Computed values

Within PBEsol on HSE06 geometries, the Pd_Si defect in zinc-blende GeSi (an ordered alloy, charge -1, spin 1/2, about C1 symmetry, nucleus: Ge with 3 Si at 2.36 to 2.40 Å and 1 Pd at 2.39 Å, 2.39 Å from the atom with the most spin) (remark: not the lowest state that a search found; the ground state is unsure; sensitive to the k-mesh; rough, as it's sensitive to the k-mesh; the isotropic part lacks core polarization) is found to have a ⁷³Ge isotropic HF parameter a of -12.6 MHz and a uniaxial part (A∥ − A_iso)/2 of the Ge-73 hyperfine tensor of -2.88 MHz.
Within DD-PBE0 on HSE06 geometries, the Cu_Ge defect in diamond-cubic Ge (Fd-3m) (at the measured lattice, charge -2, spin 1/2, about Cs symmetry, nucleus: Ge with 1 Cu at 2.30 Å and 3 Ge at 2.43 to 2.47 Å, 3.73 Å from the atom with the most spin, mean of 2 alike) (remark: probably depends on the cell's size; sensitive to the k-mesh; the isotropic part lacks core polarization) is found to have a ⁷³Ge isotropic HF parameter a of -15.8 MHz and a uniaxial part (A∥ − A_iso)/2 of the Ge-73 hyperfine tensor of -1.90 MHz.
Within DD-PBE0 on HSE06 geometries, Ge_Al–Si_Al in wurtzite AlN (charge -1, spin 1/2, about Cs symmetry, nucleus: Ge with 2 N at 2.03 Å, part of the defect and with the most spin) (remark: this charge is never the stable one; the isotropic part lacks core polarization) is found to have a ⁷³Ge isotropic HF parameter a of 36.6 MHz and a uniaxial part (A∥ − A_iso)/2 of the Ge-73 hyperfine tensor of -27.8 MHz.
Sc on Ge's site in rutile GeO2 (P42/mnm) (charge 0, spin 1/2, about Cs symmetry, nucleus: Ge with 6 O at 1.88 to 1.91 Å, 4.32 Å from the atom with the most spin, mean of 2 alike) was studied in DD-PBE0 on HSE06 geometries (remark: the isotropic part lacks core polarization), where its ⁷³Ge isotropic HF parameter a equals 1.35 MHz and its uniaxial part (A∥ − A_iso)/2 of the Ge-73 hyperfine tensor equals -0.08 MHz.
Within DD-PBE0 on HSE06 geometries, Ge_C–Mg_C in diamond (C) (charge -1, spin 1/2, about Cs symmetry, nucleus: Ge with 4 C at 1.86 to 2.01 Å and 1 Mg at 2.25 Å, part of the defect, 2.01 Å from the atom with the most spin) (remark: the isotropic part lacks core polarization) is found to have a ⁷³Ge isotropic HF parameter a of -10.6 MHz and a uniaxial part (A∥ − A_iso)/2 of the Ge-73 hyperfine tensor of -1.26 MHz.
Within r2SCAN on HSE06 geometries, B on C's site next to Ge on Si's site in 4H-SiC (P63mc) (4H polytype, charge +1, spin 1, on the hexagonal site of Si and the quasi-cubic site of C, about C1 symmetry, nucleus: Ge with 3 C at 1.94 to 1.96 Å and 1 B at 2.04 Å, part of the defect, 2.04 Å from the atom with the most spin) (remark: the ground state is unsure; the isotropic part lacks core polarization) is found to have a ⁷³Ge isotropic HF parameter a of 4.40 MHz and a uniaxial part (A∥ − A_iso)/2 of the Ge-73 hyperfine tensor of -3.91 MHz.
Ge on Si's site next to Mg on Si's site in beta-Si3N4 (P63/m) (charge -1, spin 1/2, about Cs symmetry, nucleus: Ge with 4 N at 1.81 to 1.82 Å, part of the defect, 1.82 Å from the atom with the most spin) was studied in r2SCAN on HSE06 geometries (remark: the isotropic part lacks core polarization), where its ⁷³Ge isotropic HF parameter a equals 14.2 MHz and its uniaxial part (A∥ − A_iso)/2 of the Ge-73 hyperfine tensor equals 0.56 MHz.